Q: What does PBEsol ΔSCF on r2SCAN+rVV10 geometries give for a C atom (bonded to H, C and N; 2.6 Å above the adsorbate-free surface's top heavy atom) of intact adsorbed imidazole on HfO2(-111) (monoclinic, hydroxylated, 2.3 terminal OH nm⁻² + 2.3 bridging OH nm⁻²) (coverage 0.76 per nm²) (remark: its lab check passed, but had no case like this)?
A: The carbon 1s ionisation energy referred to the adsorbate-free surface's vacuum level after calibration against a single measured line is 291.68 eV.

Task: estimate the r2SCAN ΔSCF on r2SCAN+rVV10 geometries result for a C atom (in C7H13N2Zr; bonded to H, 2 C and Zr; one of 5 alike) of the adsorbed product of the step O-Zr(C5H5)(NMe2)2* + NH3 → O-Zr(C5H5)(NH2)(NMe2)* + HNMe2 (earlier: ZrCp(NMe2)3 binds at O-H and loses NMe2 as HNMe2) on SiO2(101) (α-cristobalite, single SiOH: 4.9 nm⁻²) (coverage 0.61 per nm²) (remark: its lab check passed, but had no case like this; the product may have lower forms).
Answer: carbon 1s ionisation energy referred to the adsorbate-free surface's vacuum level after calibration against a single measured line 290.22 eV

Task: estimate the r2SCAN ΔSCF on r2SCAN+rVV10 geometries result for a C atom (in C9H24NO3Si, which has no bond to the surface; bonded to 2 H, C and Si) of reacted (3-aminopropyl)triethoxysilane (turned into C9H24NO3Si (with H from the slab, with no bond to the surface)) on Ru(0001), with a full layer of H in fcc hollows (coverage 0.63 per nm²) (remark: its lab check passed, but had no case like this; other products may be lower; the hole is probably overscreened in this small cell).
Answer: Fermi-referenced C 1s XPS binding energy calibrated to a single measured peak 285.02 eV